Si dangling bond (backed by three N) near the interface of SiO2 on Si3N4, 2.0 Å into the amorphous Si3N4 from interface 1 | DFT (r2SCAN) (remark: one site in one model; the same calculation in HSE06 missed its lab check) | (0/-1) charge transition level above the a-Si<sub>3</sub>N<sub>4</sub> VBM 2.21 eV